Calculated properties

Within PBEsol, TaNb2Si4Ge2 (P1) is found to have a longitudinal speed of sound in a polycrystal of 6.864 km/s, a transverse speed of sound in a polycrystal of 4.227 km/s and an elastic Debye temperature of 565.0 K.
BeZnCuGaSe4 (I-4) was studied in PBEsol, where its longitudinal speed of sound in a polycrystal equals 4.720 km/s, its transverse speed of sound in a polycrystal equals 2.543 km/s and its elastic Debye temperature equals 308.5 K.
Ti2V10Cr3Mo (Pmmm) was studied in PBEsol, where its longitudinal speed of sound in a polycrystal equals 6.098 km/s, its transverse speed of sound in a polycrystal equals 2.405 km/s and its elastic Debye temperature equals 344.6 K.
Within PET-OMat-S (machine-learned potential), Mn3Ge (Pm-3n) is found to have a longitudinal speed of sound in a polycrystal of 5.689 km/s, a transverse speed of sound in a polycrystal of 3.199 km/s and an elastic Debye temperature of 466.6 K.
Within PBEsol, FePt2Zn (P4/mmm) is found to have a longitudinal speed of sound in a polycrystal of 4.648 km/s, a transverse speed of sound in a polycrystal of 2.398 km/s and an elastic Debye temperature of 334.1 K.
Y8Cu5AuZn2 (I4/mmm) was studied in PBEsol, where its longitudinal speed of sound in a polycrystal equals 4.352 km/s, its transverse speed of sound in a polycrystal equals 2.367 km/s and its elastic Debye temperature equals 285.8 K.
Zr4Cr2Ti5Mn (Amm2) was studied in PBEsol, where its longitudinal speed of sound in a polycrystal equals 4.916 km/s, its transverse speed of sound in a polycrystal equals 1.657 km/s and its elastic Debye temperature equals 219.1 K.
Within PBEsol, LaCoIr (Imma) is found to have a longitudinal speed of sound in a polycrystal of 4.227 km/s, a transverse speed of sound in a polycrystal of 1.952 km/s and an elastic Debye temperature of 254.8 K.